Computed values

Q: What does GGA-PBE give for Ta2NbSi6 [C222, #21]?
A: The average volume per atom is 14.7 Å^3/atom.

Q: What does LAK give for Bi substituting for Sn in ZrSnSe4 [P-3m1, #164] (1 out of 4) (remark: doubtful: the moment doesn't fit the electron count, so bands are partly filled on this k-mesh)?
A: The calculated widest DOS gap near the Fermi level EF is 0.219 eV and the calculated energy of the lowest unoccupied state relative to the highest occupied state is 0.000 eV.

Q: What does LDA give for Bi substituting for Sn in Ge3Sn3N8 [R-3m] (1 in 6)?
A: The calculated energy of the lowest unoccupied state relative to the highest occupied state is 0.000 eV.

Task: estimate the GGA-PBE result for the (100) surface plane of Mg3Zn2O5 [C2/m, #12] (17.3-Å-thick slab) (remark: doubtful: it includes the strain energy of another functional's geometry).
Answer: γ_surf 2.60 J m-2

Task: estimate the PBE+D3(BJ) result for Hf2Se3S [P-3m1, #164].
Answer: average volume per atom 23.6 Å^3/atom

Task: estimate the MACE-MPA-0 (machine-learned potential) result for a neutral O vacancy (next to 2 Mg and 2 Zn) in MgZnO2 [Ima2] (32-atom cell, from the pure elements).
Answer: formation energy 5.27 eV

Task: estimate the GGA-PBEsol result for the (100) surface of CeZnSbO [P4/nmm] (6.1 Å film).
Answer: WF 3.03 eV

Task: estimate the PET-OMat-S (machine-learned potential) result for a neutral N vacancy (site 1 of 4) in α-Si3N4 [P31c] (28-atom cell, N-rich).
Answer: formation energy 5.19 eV

Q: What does GGA-PBEsol give for the (11-20) surface of PdAuCuSn2 [P3m1] (4.4 Å film) (remark: doubtful)?
A: The density of electronic states g(E) within roughly 0.2 eV on either side of the Fermi level is 0.382 states/eV per atom.

Q: What does PET-OMat-S+D3(BJ) (machine-learned potential) give for Sr2Al3InS8 [Pm]?
A: The bulk modulus is 40 GPa.

Q: What does GGA-PBE give for the (11-20) surface plane of CdZn3S2Se2 [P3m1, #156] (6.0-Å-thick slab)?
A: The CBM depth below vacuum is 3.86 eV.

Q: What does GGA-PBEsol give for neutral H in an interstitial position in BN [Cmc21, #36] ((11-20)-oriented, in-plane biaxial strain of +1.6%, supercell size 32 atoms)?
A: The greatest distance moved by any host atom is 0.396 angstrom.

Q: What does PBE+D3(BJ) give for In4AlP5 [R3m, #160]?
A: The E_f is -0.24 eV per atom.

Q: What does GGA-PBE give for the (001) surface plane of α-PbO2-type GeO2 [Pbcn, #60] (4.8-Å-thick slab)?
A: The IP is 8.51 eV.

Q: What does GGA-PBE give for the (001) surface plane of rocksalt TiN (14.9-Å-thick slab)?
A: The ⟨dNN⟩ is 2.089 angstrom, the slab thickness between the outermost nuclei is 12.88 angstrom and the shortest interatomic contact is 2.002 angstrom.

Task: estimate the r²SCAN result for Pb substituting for Al in TiAl [P-6m2] (1 in 18).
Answer: energy of substitution 0.81 eV

Q: What does MACE-MPA-0 (machine-learned potential) give for Y substituting for Hf in tetragonal HfO2 (+0.75% biaxial strain in the (001) plane, 1/8 doping)?
A: The energy of substitution is 1.99 eV.

Task: estimate the GGA-PBEsol result for N substituting for C in Si2CGe [P3m1] (1 in 9) (remark: doubtful: it includes the strain energy of another functional's geometry).
Answer: energy of substitution -0.42 eV

Q: What does GGA-PBEsol give for the (001) surface plane of monoclinic InGaO3 [C2/m, #12] (11.8-Å-thick slab)?
A: The γ_surf is 1.44 J m-2.

Task: estimate the HSE06@PBE result for the (11-20) surface of In2GaAlN4 [P3m1] (6.7 Å film).
Answer: IP 6.19 eV

Task: estimate the r²SCAN result for a neutral C vacancy (site 2 of 2) in Ta2TiC3 [Immm] (30-atom cell, from the pure elements).
Answer: formation energy 0.78 eV

Q: What does r2SCAN+rVV10 give for the (110) surface plane of LiSc2Pt [Fm-3m, #225] (9.2-Å-thick slab)?
A: The WF is 3.85 eV.

Q: What does PBE+D3(BJ) give for a sheet of VSnSe4 [P2/m] (2 layers)?
A: The WF is 5.43 eV.

Q: What does GGA-PBEsol give for the (110) surface of bct Sn [I4/mmm] (10.0 Å film)?
A: The WF is 4.18 eV.
Experiment gives Sn (phase not stated) a work function of 4.42 eV (relatively uncertain value, contact potential difference).